Calculated properties

atomic N on unsupported 1L MoSe$_2$, coverage of 0.66 nm⁻² by RPBE-D3//r²SCAN+rVV10 (remark: not checked against measurements; at best metastable, as a reacted form is lower in r2SCAN+rVV10) → adsorption energy (negative if bound) -1.84 eV, adsorption energy (against half a free N2 molecule) 3.22 eV
Zr(NEtMe)4 adsorbed on bare In0.5Ga0.5As(110), molecularly adsorbed at 0.51 per nm² by rev-vdW-DF2//r²SCAN+rVV10 (remark: the same calculation in r2SCAN+rVV10 missed its lab check; the alloy is an ordered stand-in) → adsorption energy (negative if bound) -1.52 eV
atomic I adsorbed on Al/Cu-terminated θ-CuAl2(101) by r²SCAN+rVV10//rev-vdW-DF2 (remark: the same calculation in rev-vdW-DF2 missed its lab check) → adsorption energy (negative if bound) -3.02 eV, formation energy (against HI(g) and H2(g)) -1.92 eV
tert-butylacetylene dicobalt hexacarbonyl on bare Al(111), molecularly adsorbed at 0.91 per nm² by r²SCAN+rVV10 (remark: this method missed its lab check; at best metastable, as a reacted form is lower in r2SCAN+rVV10) → adsorption energy (negative if bound) -0.76 eV
Al(CH3CH(CH2)CH3)2I adsorbed on Al-terminated D023-ZrAl3(110) by r²SCAN+rVV10//rev-vdW-DF2 (remark: the same calculation in rev-vdW-DF2 missed its lab check; some starts fell apart, so it may be short-lived) → adsorption energy (negative if bound) -1.76 eV, formation energy (against Al(s), CH4(g), HI(g) and H2(g)) 2.95 eV
SiH$_4$_ad on the Si termination of tetragonal MoSi$_2$(112) already bearing I adatoms at an areal density of 5.6 nm⁻², surface cell area 1.24 nm² by rev-vdW-DF2 (remark: this method missed its lab check on clean surfaces; the surface itself rearranges; the search may have missed a lower arrangement of the layer) → adsorption energy (negative if bound) -0.22 eV, change in adsorption energy from the clean surface (positive if weaker) 0.00 eV
Ru(CO)$_4$* on O-precovered Ru(0001), 5.9 O nm⁻², surface cell area 1.02 nm² by RPBE//rev-vdW-DF2 (remark: the same calculation in rev-vdW-DF2 missed its lab check on clean surfaces) → adsorption energy (negative if bound) -1.25 eV
NH$_3$ adsorbate on the Al/Ru-terminated RuAl(110) facet by RPBE//rev-vdW-DF2 (remark: the same calculation in rev-vdW-DF2 missed its lab check) → adsorption energy (negative if bound) -0.62 eV
ZrCl$_4$ on the GaAs(100) 2×2 reconstruction, As-dimer terminated, one H per dimer, molecularly adsorbed at 0.78 per nm² by ωB97M-V//r²SCAN+rVV10 (remark: not checked against measurements) → adsorption energy (negative if bound) -1.07 eV
Si$_3$H$_8$ on N(CH$_3$)$_2$-covered, Si-terminated Mo$_3$Si(110) (N(CH$_3$)$_2$ coverage 3.7 nm⁻²), surface cell area 1.35 nm² by r²SCAN+rVV10//rev-vdW-DF2 (remark: the same calculation in rev-vdW-DF2 missed its lab check on clean surfaces; the layer rearranges into a higher form than its reference, and a lower one may exist; an adsorbate has partly split; the search may have missed a lower arrangement of the layer) → adsorption energy (negative if bound) -1.76 eV
SiHCl$_3$ on Si(110) terminated by one H atom per surface Si atom, molecularly adsorbed at 0.80 per nm² by RPBE-D3//r²SCAN+rVV10 (remark: not checked against measurements) → adsorption energy (negative if bound) -0.29 eV
TMI on a clean Nb(110) surface, molecularly adsorbed at 0.81 per nm² by rev-vdW-DF2 (remark: the same calculation in r2SCAN+rVV10 missed its lab check; at best metastable, as a reacted form is lower in r2SCAN+rVV10) → adsorption energy (negative if bound) -1.93 eV
O2 adsorbed on α-cristobalite SiO2(101) with 4.9 OCH3 per nm², coverage 0.61 per nm², intact by r²SCAN+rVV10 (remark: not checked against measurements; at best metastable, as a reacted form is lower in r2SCAN+rVV10) → adsorption energy (negative if bound) -0.15 eV
atomic I adsorbed on Al/Ni-terminated NiAl(110) precovered with 7.5 I per nm², surface cell area 0.94 nm² by r²SCAN+rVV10//rev-vdW-DF2 (remark: the same calculation in rev-vdW-DF2 missed its lab check on clean surfaces; the layer rearranges into a higher form than its reference, and a lower one may exist) → adsorption energy (negative if bound) -1.54 eV, change in adsorption energy from the clean surface (positive if weaker) 1.36 eV
atomic Cl on Si-terminated PtSi(011) (b < a < c setting) with 15.8 Si per nm² preadsorbed, surface cell area 1.58 nm² by RPBE//rev-vdW-DF2 (remark: the same calculation in rev-vdW-DF2 missed its lab check on clean surfaces; the surface itself rearranges; the layer rearranges into a lower form than its reference; the search may have missed a lower arrangement of the layer) → adsorption energy (negative if bound) -3.40 eV, change in adsorption energy from the clean surface (positive if weaker) 0.08 eV
Co(iPr-amd)2 adsorbed on Co/Si-terminated CoSi(100) precovered with 14.1 Si per nm², 1.56 nm² cell, iPr-amd: N,N'-diisopropylacetamidinate by optB88-vdW//rev-vdW-DF2 (remark: the same calculation in rev-vdW-DF2 missed its lab check on clean surfaces) → adsorption energy (negative if bound) -2.57 eV